Computed values

According to ωB97M-V/SMD//B3LYP-D4, TS2 for Ga–N cleavage in Ga(OH)F(H2O)-NHGa(OH)2(H2O) (GaN cluster model) by HF + H3O⁺ in water (3 further explicit waters, etchant at 1 mol/L, its parts already together, a path on which the metal first binds the new group; at this point: Ga-N breaks and H transfer) has a Wiberg bond index of the Ga–N bond to the leaving group of 0.12, an intrinsic atomic orbital (IAO) charge on the Ga center of 1.42 e and a net atomic charge of the leaving N from IAO population analysis of -0.98 e.
According to ωB97M-V/SMD//B3LYP-D4, the first TS of the aqueous Ga(OH)2(H2O)-NHGa(OH)2(H2O) + HF reaction (Ga-N bond breaking, cluster model of GaN) (3 further explicit waters, etchant at 1 mol/L, a path on which the metal first binds the new group; at this point: Ga-F forms) has a Wiberg bond index of the Ga–N bond to the leaving group of 0.54, an intrinsic atomic orbital (IAO) charge on the Ga center of 1.34 e, a net atomic charge of the leaving N from IAO population analysis of -0.95 e and a Wiberg bond index (WBI) for the incipient Ga–F bond of 0.16.